Computed values

gas-phase reaction Pd(CO)4 → Pd(CO)3 + CO by PBE0-D3(BJ) (remark: not checked against measurements) -> bond strength as the dissociation enthalpy at T = 298 K 46.4 kJ mol⁻¹, ΔS_rxn at 298 K and 1 bar 149 J/(mol K)
gas-phase reaction ZnMe2(NH3) → ZnMe2 + NH3 by ωB97M-V//PBE0-D3(BJ) (remark: not checked against measurements) -> bond strength as the dissociation enthalpy at T = 298 K 25.7 kJ mol⁻¹, Gibbs free energy of reaction at 298 K and 1 bar -3 kJ mol⁻¹, Gibbs free energy of reaction at 500 K and 1 bar -23 kJ mol⁻¹, Gibbs free energy of reaction at 700 K and 1 bar -43 kJ mol⁻¹
gas-phase reaction SnCl4(py) → SnCl4 + pyridine, py: pyridine by CCSD(T)//PBE0-D3(BJ) (remark: not checked against measurements) -> bond strength as the dissociation enthalpy at T = 298 K 63.7 kJ mol⁻¹
gas-phase reaction HfCp2(OiPr)2 → HfCp2(OiPr) + OiPr by r²SCAN-D4//PBE0-D3(BJ) (remark: not checked against measurements) -> bond strength as the dissociation enthalpy at T = 298 K 407.1 kJ mol⁻¹
gas-phase reaction Ru(dmbd)(CO)3 → Ru(dmbd)(CO)2 + CO, dmbd: 2,3-dimethylbutadiene by ωB97M(2)//PBE0-D3(BJ) (remark: this method missed its lab check) -> bond strength as the dissociation enthalpy at T = 298 K 178.0 kJ mol⁻¹
the gas-phase reaction P(SiH3)Cl2 → PCl2 + SiH3 by CCSD(T)//PBE0-D3(BJ) -> bond strength as the dissociation enthalpy at T = 298 K 251.5 kJ mol⁻¹
gas-phase reaction Fe(C6H6)(cod) → Fe(cod) + C6H6, cod: 1,5-cyclooctadiene by ωB97M(2)//PBE0-D3(BJ) (remark: not checked against measurements; far from the other functionals; a ground state's spin is unsure) -> bond strength as the dissociation enthalpy at T = 298 K 427.8 kJ mol⁻¹
the gas-phase reaction Ga(SiH3)3 → Ga(SiH3)2 + SiH3 by ωB97M(2)//PBE0-D3(BJ) (remark: not checked against measurements) -> bond strength as the dissociation enthalpy at T = 298 K 279.5 kJ mol⁻¹
gas-phase reaction Si(NMe2)4 → Si(NMe2)3 + NMe2 by ωB97M(2)//PBE0-D3(BJ) (remark: not checked against measurements) -> bond strength as the dissociation enthalpy at T = 298 K 420.9 kJ mol⁻¹
gas-phase reaction Nb(NtBu)(OH)3 → Nb(NtBu)(OH)2 + OH by r²SCAN-D4//PBE0-D3(BJ) (remark: not checked against measurements) -> bond strength as the dissociation enthalpy at T = 298 K 489.7 kJ mol⁻¹
gas-phase reaction In(NMe2)2(OiPr) → In(NMe2)(OiPr) + NMe2 by r²SCAN-D4//PBE0-D3(BJ) (remark: not checked against measurements) -> bond strength as the dissociation enthalpy at T = 298 K 178.8 kJ mol⁻¹
gas-phase reaction SnCl4(NMe3) → SnCl4 + NMe3 by ωB97M-V//PBE0-D3(BJ) in PySCF (remark: not checked against measurements) -> bond strength as the dissociation enthalpy at T = 298 K 76.4 kJ mol⁻¹
gas-phase reaction TaEt4 → TaEt3 + Et by ωB97M(2)//PBE0-D3(BJ) (remark: a ground state's spin is unsure) -> bond strength as the dissociation enthalpy at T = 298 K 272.3 kJ mol⁻¹
gas-phase reaction PH2(NH2) → PH2 + NH2 by PBE0-D3(BJ) (remark: not checked against measurements) -> bond strength as the dissociation enthalpy at T = 298 K 311.4 kJ mol⁻¹, ΔS_rxn at 298 K and 1 bar 148 J/(mol K)
gas-phase reaction LaCp2(NH2) → LaCp2 + NH2 by ωB97M-V//PBE0-D3(BJ) (remark: not checked against measurements) -> bond strength as the dissociation enthalpy at T = 298 K 404.5 kJ mol⁻¹, Gibbs free energy of reaction at 298 K and 1 bar 368 kJ mol⁻¹, Gibbs free energy of reaction at 500 K and 1 bar 342 kJ mol⁻¹, Gibbs free energy of reaction at 700 K and 1 bar 316 kJ mol⁻¹
gas-phase reaction Zn(tBu)2 → Zn(tBu) + tBu by CCSD(T)//PBE0-D3(BJ) (remark: the same calculation in ωB97M-V missed its lab check) -> bond strength as the dissociation enthalpy at T = 298 K 255.5 kJ mol⁻¹